At the rev-vdW-DF2 level, an ordered monolayer of the carboxylic acid C5H10O2 (R-COOH → RCOO* + ½ H2, R = butyl) on clean niobium (110) surface (grafting density 4.34 molecules/nm², 1 per simulation cell) (remark: not checked against measurements; a carboxylate has bent over, and binds through its carbon too) shows a reaction energy per molecule (from the uncoated surface and the gas, negative if favourable) of -3.41 eV and a reaction energy per area (from the uncoated surface and the gas, negative if favourable) of -14.8 eV/nm². At the LAK ΔSCF on r²SCAN geometries level, an O atom (of a hydroxyl; neighbours Ga at 1.93 Å (which has 4 O), In at 2.33 Å (6 O), In at 2.60 Å (6 O); H at 0.973 Å; 0.97 Å from the defect) at interstitial H (charge +1; as a hydroxyl; nearest metals Ga at 2.4 Å, Zn at 2.7 Å, In at 2.7 Å, Ga at 2.8 Å and In at 3.2 Å) in amorphous phase of In-Ga-Zn-O with 3:2:1 cation stoichiometry (remark: a learned potential made the glass; without the cell's charged background, about 0.2 eV higher per unit of positive charge) shows a core-level O 1s binding-energy shift (relative to its element's mean in the defect-free film) of 2.34 eV. According to rev-vdW-DF2, the reaction SiH2I2* → SiH2I* + I* on Si-terminated Mo3Si(110) precovered with 3.7 PF3 per nm² (cell cross-section 1.35 nm^2) (remark: not checked against measurements; the layer rearranges into a higher form than its reference, and a lower one may exist) has a reaction energy (each species adsorbed separately) of -0.63 eV. According to r²SCAN+rVV10, the reaction Al(SCH3)2* + F* + CH3SH(g) → Al(SCH3)3* + HF(g) at a top Al atom (originally bonded to 3 O and 3 F) on fluorinated alpha-Al2O3(0001), 15.3 F/nm² (1.37 nm^2 surface supercell) (remark: not checked against measurements; a state may be metastable) has a reaction energy of the ligand's uptake of 2.03 eV. According to r²SCAN molecular dynamics, one impact of a neutral 25 eV O atom on monoclinic-phase HfO2(-111) without adsorbates (projectile launched perpendicular to the surface, aimed to miss oxygen 1.2 Å deep by 0.80 Å and hafnium 1.2 Å deep by 1.59 Å, 0 K substrate, depths taken from the highest host atom, negative above it) (remark: one trajectory, not a mean) has a distance from the projectile to its nearest atom (at 19.4 fs) of 1.06 Å, a distance from the projectile to its nearest atom (at 23.8 fs) of 1.40 Å, a distance from the projectile to its nearest atom (at 40.4 fs) of 1.42 Å, a distance from the projectile to its nearest atom (at 70.1 fs) of 1.76 Å, a distance from the projectile to its nearest atom (at 105.3 fs) of 2.19 Å and a distance from the projectile to its nearest atom (at 218.6 fs) of 1.86 Å. At the r²SCAN+rVV10 level, polar o-ZrO2 with 6.25% of the cations replaced by Nd and 1.56% of the O sites left vacant as compensation ((111)-oriented film at +2% biaxial strain, single Zr30Nd2O63 special quasirandom structure, lowest unconstrained polarization-switching path found for 32 formula units) (remark: the saddle is unconfirmed; 4f levels left out) shows a volume per cation site (at the transition state) of 35.14 Å³ and a calculated band gap (at the transition state) of 3.80 eV. At the RPBE//r²SCAN+rVV10 level, the reaction Si3H8(g) → SiH(SiH3)2* + H* (dissociative adsorption) at two top atoms that face each other across a trough (bare Si and bare Si) on otherwise H-covered Si(110) (1.25 nm² cell) (remark: r2SCAN+rVV10 missed its lab check on barriers; the saddle may be that of another motion) shows an activation barrier (from the adsorbed state) of 0.01 eV, a transition-state energy (relative to the separated reactants) of 0.40 eV, a reverse barrier of 2.10 eV and an overall barrier (largest rise from any state to a later one) of 0.40 eV. According to r²SCAN on r²SCAN+rVV10 geometries, reacted NbCl5 (split into Cl3Nb (on Co and Si) and 2 × Cl (on Si)) on pristine CoSi2(111) terminated by a complete Si–Co–Si triple layer (θ = 0.91 nm⁻²) (remark: other products may be lower) has a work function with the adsorbate of 5.56 eV. At the LC-ωPBE-D3(BJ)/SMD//B3LYP-D4 level, the reaction of Si(CH3)3(NHSiF3) with H2O in water to give Si(CH3)3(NH2) and SiF3(OH) (solutes in molecular (undissociated) form, 1 M in pure water, implicit solvation only) (remark: checked against only a few measurements) shows a Gibbs energy of reaction at 25 °C of -13.1 kJ/mol. At the RPBE on r²SCAN geometries level, an extra Pt atom in amorphous Ru70Ta30 (relaxed from the largest voids, mean over sites) (remark: not checked against measurements; a learned potential made the glass) shows a solution energy (against bulk Pt) of -0.48 eV and a solution energy at the easiest hop's saddle (against bulk Pt) of 1.31 eV. According to r²SCAN+rVV10//rev-vdW-DF2, Ir(acac)(CO)2 on the Ir(211) surface with a preadsorbed B coverage of 2.2 nm⁻² (1.82 nm² cell, acac: acetylacetonate) (remark: the same calculation in rev-vdW-DF2 missed its lab check on clean surfaces) has an adsorption energy (negative if bound) of -4.02 eV. At the PBEsol on HSE06 geometries level, a defect pair of an Al atom occupying a Ge lattice site and an Al atom occupying a Ge lattice site in rutile GeO2 (No. 136) (charge -1, spin 1/2, about Cs symmetry, nucleus: Ge with 6 O at 1.84 to 1.97 Å, 1.97 Å from the atom with the most spin) shows a quadrupole coupling eQVzz/h of ⁷³Ge of 17.3 MHz and a net spin on the atom (in its Voronoi cell) of -0.005 electrons. At the PBEsol ΔSCF on r²SCAN+rVV10 geometries level, a C atom (in C12H21O5Ti; bonded to 3 C and Ti; C-C 1.46 to 1.53 Å, C-Ti 2.18 Å) of the adsorbed product of the step O-Ti(C5Me5)(OMe)2* + O3 → O-Ti(OMe)2(C5Me5O3)* (earlier: Ti(C5Me5)(OMe)3 binds at O-H and loses OMe as MeOH) on low-cristobalite SiO2 (101) facet terminated by single silanols at 4.9/nm² (θ = 0.61 nm⁻²) (remark: its lab check passed, but had no case like this; the product may have lower forms) shows a core-level C 1s binding energy (from the vacuum level of the adsorbate-free surface, calibrated to one measured line) of 289.61 eV. At the DFT-PBEsol level, diffusion of the pair of substitutional P and a vacancy on Al sites along the (211) twin boundary in θ-CuAl2 (remark: not checked against measurements) shows a segregation energy from the same defect in bulk CuAl2 (negative if bound) of -0.68 eV. According to optB86b-vdW on r²SCAN geometries, Cd diffusion via vacancies in Mo3Al (No. 223) (occupying the Mo lattice site, associated with a missing Mo atom) (remark: the same calculation in r2SCAN missed its lab check; an upper bound) has an activation energy of diffusion at a fixed vacancy concentration of 2.27 eV. According to DFT (LDA), Al,V-codoped polar orthorhombic Hf0.5Zr0.5O2 (Pca2₁) with 9.38% Al and 9.38% V on the cation sites (0 GPa, Hf13Zr13Al3V3O64 quasirandom supercell, single configuration, single domain, 1-axis on the long axis, 3-axis on the polarization vector as defined from cubic fluorite) (remark: not checked against measurements; functionals disagree widely) has a piezoelectric constant e33 of -1.66 C/m². According to DFT (r2SCAN), IrSi (Pnma) (MnP-type structure, axes b < a < c, in tension along [010], other stresses relaxed) (remark: past the first instability in r2SCAN) has a stiffness of the softest long-wavelength acoustic wave (at 17.5% tensile strain) of -172.3 GPa, a stiffness of the softest long-wavelength acoustic wave (at 20% tensile strain) of -74.9 GPa, a stiffness of the softest long-wavelength acoustic wave (at 22.5% tensile strain) of -13.4 GPa and a stiffness of the softest long-wavelength acoustic wave (at 25% tensile strain) of -56.3 GPa. At the PBEsol at r²SCAN's lattice level, a defect pair of interstitial H and a C atom occupying an As lattice site in AlAs (charge -2, C2v symmetry, local vibrational mode: the highest of 14, an asymmetric Al-H-Al stretch) shows a harmonic wavenumber (64-site cell, one k-point) of 1163 cm-1. According to r²SCAN with HSE06 band edges + a hydrogenic model with r²SCAN's band mass, an Er atom occupying a Mg lattice site in ordered Mg0.125Zn0.875Se (No. 216) (chemically ordered alloy, growth conditions giving the lowest formation energy, Δμ(Er) = -2.82 eV, Δμ(Mg) = -1.24 eV with respect to elemental Er and Mg) (remark: the guest's 4f shell is frozen; not checked against measurements) has a formation energy with Fermi level at valence band top (charge 0) of 2.09 eV. According to HSE06-D3//r²SCAN+rVV10, Sn(NMe2)4 adsorbed on hydroxylated β-Ga2O3(010), with 5.8 terminal OH and 5.8 bridging OH per nm² (coverage 0.73 per nm², intact) (remark: not checked against measurements) has an adsorption energy (negative if bound) of -1.44 eV. At the PBEsol on rescaled r²SCAN geometries level, an added chlorine atom in amorphous Ti42Si8N50 (in one cell, at the highest saddle of the easiest endless path, with nearby atoms Ti 2.24, Ti 2.37, Si 2.44, Ti 2.47, N 2.57 Å away, without zero-point energy) (remark: not checked against measurements; a most stable site has a host atom moved to another place, and a lower one may have been missed; for H in metallic glasses such barriers are mostly above the measured ones; a learned potential made the glass) shows an activation energy of diffusion of 3.72 eV. At the DFT (r2SCAN) level, a defect pair of a missing O atom and an Al atom occupying a La lattice site in hexagonal La2O3 (No. 164) (charge 0, at a 4-fold site of O, C1 but nearly Cs symmetry, local vibrational mode: the 2nd highest of 2) (remark: may lie within the host's longitudinal optical band) shows a share of the mode's kinetic energy (on an O 1.85 Å from the defect's Al, the highest in share of 3 such) of 0.41, a share of the mode's kinetic energy (on the defect's Al) of 0.26, a share of the mode's kinetic energy (on an O 1.85 Å from the defect's Al, the 2nd highest in share of 3 such) of 0.09, a share of the mode's kinetic energy (on an O 1.85 Å from the defect's Al, the 3rd highest in share of 3 such) of 0.05 and an angle of the motion from the c axis (for the defect's Al) of 82 degrees. At the r²SCAN+rVV10 level, La,P-codoped polar orthorhombic Hf0.5Zr0.5O2 (Pca2₁) with 6.25% La and 6.25% P on the cation sites (no applied stress, one quasirandom Hf14Zr14La2P2O64 supercell, single-domain homogeneous reversal by way of the T phase (P4_2/nmc)) (remark: not checked against measurements; the polar phase is strongly distorted; a more distorted form of the stress-free polar phase is lower) shows an energy of the reversed state relative to the start, with the dopants left in place of -10.0 meV per formula unit and a spontaneous polarization (half the charge switched along c) of 33.5 μC/cm². At the DD-PBE0 + transition-state theory with r²SCAN prefactors level, hydrogen interstitial (H_i) in a-In-Ga-Zn-O with In:Ga:Zn = 1:2:1 (independent structural model 6 with 171 atoms) (remark: a learned potential made the glass; the activation energy is too high, to judge by measurements) shows a log10 of the defect's diffusivity in cm²/s (charge +1, at 100 °C) of -14.2, a log10 of the defect's diffusivity in cm²/s (charge +1, at 200 °C) of -11.7, a log10 of the defect's diffusivity in cm²/s (charge +1, at 300 °C) of -10.2 and a log10 of the defect's diffusivity in cm²/s (charge +1, at 400 °C) of -9.1.